1. C on Si's site near the interface of SiO2 on the polar faces of 4H-SiC, 0.8 Å into the 4H-SiC from interface 1, the Si face, (0001), of 4H-SiC against SiO2, at a site bonded to 3 C + 1 O: HISS (remark: one site in one model; a metastable level in HSE06; not converged with the cell's size; the same calculation in HSE06 missed its lab check) -1/-2 trap level above the valence band edge of 4H-SiC 3.49 eV